Computed values

the tetragonal TiH2(101)/cubic TiC(100) interface, coincidence cell 2 was studied in r2SCAN+rVV10, where its W_sep equals 1.87 J/m2, its shortest interatomic distance across the interface equals 1.93 Å and its work function of the film minus that of the substrate equals -0.230 eV.
Within r2SCAN meta-GGA, Pt3V on amorphous Al2O3 (remark: a learned potential made the glass) is found to have a vacuum work function of the electrode cleaved from the insulator of 4.98 eV and an unrelaxed interfacial separation energy per unit area of 1.47 J/m2.